First-principles data

| Crystal | Space group | System | Functional | Result | measured |
|---|---|---|---|---|---|
| GdFePoO$_6$ | #163 | - | r2SCAN+U | net magnetic moment 1.3 μB/atom | - |
| V$_3$O$_3$(PO$_4$)$_2$ | #14 | - | r2SCAN+U | electron density of states mass 6.7 m_e; effective density of conduction states at 300 K 4.3e+20 per cm³; distance to the next conduction band of its spin 0.00 eV; distance to the conduction bottom of the other spin 0.86 eV; hole mass 9.5 m_e; hole density of states mass 7.9 m_e | - |
| Na2TlPaTe4 | P2/m | - | r2SCAN+rVV10 | mean Bader basin volume (Na) 10.6 Å³; mean Bader basin volume (Tl) 30.1 Å³; mean Bader basin volume (Pa) 22.7 Å³; mean Bader basin volume (Te) 47.7 Å³ | - |
| SrIrZnSn$_2$ | #129 | - | r2SCAN meta-GGA | electrons per atom (filled shells, Ir 5d) 8.3; band centre from the Fermi level (filled shells, Ir 5d) -2.44 eV; electrons per atom (filled shells, Zn 3d) 10; band centre from the Fermi level (filled shells, Zn 3d) -7.52 eV; electrons per atom (filled shells, Sn 5s) 1.5; band centre from the Fermi level (filled shells, Sn 5s) -7.70 eV | - |
| Li2Pd2Cd2InSn | P-4m2 | - | r2SCAN meta-GGA | mean Bader charge (Li) 0.86 e; mean Bader charge (Pd) -0.87 e; mean Bader charge (Cd) 0.06 e; mean Bader charge (In) 0.03 e; mean Bader charge (Sn) -0.12 e | - |
| Ca$_4$RhAu$_3$ | #166 | - | r2SCAN meta-GGA | mean Bader charge (Ca) 1.36 e; mean Bader charge (Rh) -1.47 e; mean Bader charge (Au) -1.32 e | - |
| NaLaCl$_4$ | #15 | - | r2SCAN + SOC | valence spin splitting 0.00 meV; valence spin splitting coefficient α 0.00 eV Å; conduction spin splitting 0.00 meV; conduction spin splitting coefficient α 0.00 eV Å | - |
| CeZnSbN | #129 | 121Sb Mössbauer spectrum | r2SCAN meta-GGA | isomer shift against InSb (Sb) 0.24 mm/s; quadrupole coupling (Sb) -1.76 mm/s; field gradient Vzz (Sb) 4.02 ×10²¹ V/m²; field gradient's asymmetry (Sb) 0.00 | - |
| Y2Zr5Ir3 | Cmc21 | - | r2SCAN meta-GGA | mean Bader basin volume (Y) 16.8 Å³; mean Bader basin volume (Zr) 17.1 Å³; mean Bader basin volume (Ir) 33.2 Å³ | - |
| MnSe (manganese(II) selenide) | #129 | - | r2SCAN+rVV10 | formation energy -0.9 eV/atom | MnSe (cubic, Fm-3m): formation enthalpy = -155.6 kJ/mol (298 K) |
| Cu$_2$SiSe$_3$ | #44 | - | r2SCAN meta-GGA | states at the Fermi level per eV per atom of its element (Cu 3d) 0.053; states at the Fermi level per eV per atom of its element (Si 3p) 0.035; states at the Fermi level per eV per atom of its element (Se 4p) 0.048 | - |
| C$_{14}$H$_{12}$BBrF$_4$O$_2$ | #2 | - | r2SCAN+rVV10 | electron density of states mass 11 m_e; effective density of conduction states at 300 K 9.8e+20 per cm³; distance to the next conduction band 0.00 eV; hole mass 9.5 m_e; hole density of states mass 9.1 m_e; effective density of valence states at 300 K 6.9e+20 per cm³ | - |